Computed values

According to r2SCAN+rVV10, TiO2:W (rutile, 2 W_Ti and 1 V_Ti in 16 formula units) (lowest arrangement found, stress-free, space group Fmmm) (remark: not checked against measurements) has an effective coordination number of W of 5.1, a largest displacement of W from its ideal site of 0.22 Å and a largest displacement of O from its ideal site of 0.15 Å.